Pd2PtSn in P4/mmm, -1.5% biaxial strain in the (001) plane | GGA-PBEsol | mean atomic volume: 16 Å³ per atom